With MACE-MPA-0 (machine-learned potential), we obtain for rhombohedral Na4ZnPAs (R3m) an energy of formation of -0.40 eV per atom.
Calculations on trigonal Al2PBi (P3m1) with DFT-PBEsol yield an energy of formation of -0.11 eV per atom.
Calculations on hexagonal CsLi2CuS2 (P-6m2) with DFT-PBEsol yield an energy of formation of -0.16 eV per atom.
Calculations on trigonal Hf3Ta3Al6C10 (P-3m1) with DFT-r2SCAN (remark: doubtful: it includes the strain energy of another functional's geometry) yield an energy of formation of -0.61 eV per atom.